{"compound": "SiC/IrAl(110) interface with a thin melt-quenched SiC layer on CsCl-type IrAl", "system": "layer of 43 atoms per nm², mean of 2 samples, 101 Å² surface cell", "method": "DFT (r2SCAN)", "remark": "a learned potential made the layer", "mean Al-C bond length between added atoms and the substrate [Å]": 2.14, "mean Al-Si bond length between added atoms and the substrate [Å]": 2.74, "mean Ir-Si bond length between added atoms and the substrate [Å]": 2.46}